Formula & Space group & Method & Result \\
\hline
Ta$_8$SbSe & #51 & r2SCAN meta-GGA & bulk modulus 64 GPa \\
Ni$_3$Nb$_7$O$_{20}$ (nickel niobium oxide) & #65 & r2SCAN meta-GGA & formation energy -2.55 eV/atom \\
PdSe$_2$O$_6$ & #14 & G₀W₀@r2SCAN & calculated excess of the least direct gap over the band gap by G0W0, before the exciton 0.14 eV \\
Cu$_2$Ti$_3$O$_7$ (copper titanium oxide) & #2 & r2SCAN+U & bulk modulus 106 GPa \\